First-principles data

the learned potential PET-OMat (on structures that it relaxed and DFT didn't) predicts that CrBO3 [Pnma, no. 62] (ion: Li, by: interstitial) has a migration barrier for interstitial Li, by a learned potential of 1.61 eV and a migration barrier for interstitial Li in all three directions, by a learned potential of 2.42 eV.